Simulation summary

r²SCAN+U+rVV10 predicts that LuTiO3 perovskite has a ΔEf of -3.58 eV per atom.
DFT-r2SCAN gives LaCrC2 in Amm2 a crystallographic density Dx of 6.03 g/cm3.
DFT-PBE predicts that CuVCl4 in I-4 has a crystallographic density Dx of 2.43 g/cm3, an energy relative to the most stable decomposition products of 48 meV atom⁻¹ and a cohesive energy of the solid of 3.41 eV per atom.
r²SCAN+rVV10 with independent particles and HSE06's gap, at 589 nm gives TlMgPS4 in I222 (gap: HSE06, wavelength: 589, thickness: 500) a real part of the refractive index at 589 nm (provided the direct gap exceeds the photon energy) of 2.32 and a refractive-index anisotropy Δn at 589 nm (when below the direct energy gap) of 0.042.
DD-r²SCANH with spin-orbit coupling predicts that Hf7Ge3O20 in C2 has a theoretical band gap Eg of 6.77 eV.
DFT-PBE predicts that MgV2H6 in R-3m has an atomic volume of 6.7 Å^3/atom.
r²SCAN+U+rVV10 predicts that Ca5Mn2O4(OH)8 in P-1 has a ΔEf of -2.14 eV per atom.
DFT-r2SCAN gives Eu2ScTaN4 in P2/m a net magnetization of 0.00 μB/atom.